ScAlO3 (scandium aluminate) (#12) by WC (remark: doubtful: it includes the strain energy of another functional's geometry) => formation energy -3.32 eV/atom
Pt2GeSi (Pmm2) by PET-OMat-S (machine-learned potential) => formation energy -0.42 eV/atom
Hf2ZrTi2N5 (Imm2) by vdW-DF-cx => formation energy -2.16 eV/atom
La2PdAuSi4 (#38) by WC (remark: doubtful: it includes the strain energy of another functional's geometry) => formation energy -0.61 eV/atom
4H-silicon carbide, starting from the P63mc structure by PBE => formation energy -0.27 eV/atom; vs measured: formation enthalpy = -66.6 kJ/mol, or -0.345 eV/atom (4H)
RuCoNi2Si8 (#8) by PBE (remark: doubtful: it includes the strain energy of another functional's geometry) => formation energy -0.38 eV/atom
Sc2GaN3 (P-6m2), P3m1 order with 33% unlike pairs by PET-MAD-S 1.6 (machine-learned potential) => formation energy -1.49 eV/atom
Ga3NPAs (#156) by PBE => formation energy -0.16 eV/atom
CaFe2Se4 (Fd-3m) by MACE-MPA-0 (machine-learned potential) (remark: not the ground state) => formation energy -0.50 eV/atom
Ta2Ir (#140) by LDA (remark: doubtful: it includes the strain energy of another functional's geometry) => formation energy -0.35 eV/atom
Fe2Co2MnNi (#123) by AM05 (remark: doubtful: it includes the strain energy of another functional's geometry) => formation energy 0.06 eV/atom
In6Al2P7As (#156) by PBEsol+D3(BJ) (remark: doubtful: it includes the strain energy of another functional's geometry) => formation energy -0.21 eV/atom
ScGaN2O8 (#81) by revPBE => formation energy -0.73 eV/atom
In3GaPAs3 (#25) by PBEsol => formation energy -0.21 eV/atom
W2Mo2S7Se (#6) by MS2 (remark: doubtful: it includes the strain energy of another functional's geometry) => formation energy -0.83 eV/atom
NbSi7C4Ge4 (#156) by PET-OMat-S (machine-learned potential) (remark: doubtful: it includes the strain energy of another functional's geometry) => formation energy 0.17 eV/atom